Calculated properties

[HSE06-D3//r2SCAN+rVV10] (2,4-dimethylpentadienyl)(ethylcyclopentadienyl)ruthenium adsorbed on amorphous SiO2 with 4.1 F per nm², molecularly adsorbed at 0.69 per nm² (remark: not checked against measurements; one small patch, and a learned potential made the glass; the surface is metastable, as it has a lower form): adsorption energy E_ads (negative = exothermic) = -0.86 eV
[ωB97M-V//r2SCAN+rVV10] F on the clean (001) surface of monoclinic HfO₂, θ = 0.95 nm⁻² (remark: not checked against measurements; the surface is metastable, as it has a lower form; a bond of the surface opens): adsorption energy E_ads (negative = exothermic) = -3.61 eV, E(adsorbate/surface) − E(surface) − ½E(F₂) = -2.79 eV
[rev-vdW-DF2//r2SCAN+rVV10] OH adsorbed on Si(100)-(2×1), with one H on each dimer atom, coverage 0.85 per nm², intact (remark: not checked against measurements; a bond of the surface opens): adsorption energy E_ads (negative = exothermic) = -2.64 eV
[ωB97M-V//r2SCAN+rVV10] atomic Cl adsorbed on fluorinated α-Al2O3(0001), with 15.3 bridging F per nm², coverage 0.73 per nm² (remark: not checked against measurements): adsorption energy E_ads (negative = exothermic) = -0.08 eV, E(adsorbate/surface) − E(surface) − ½E(Cl₂) = 1.17 eV
[optB88-vdW//rev-vdW-DF2] CH₃ on Mo(110) in the presence of preadsorbed Cp (2.3 × 10¹⁴ cm⁻²), surface cell area 1.75 nm² (remark: the same calculation in rev-vdW-DF2 missed its lab check on clean surfaces): E_ads (negative if bound) = -2.58 eV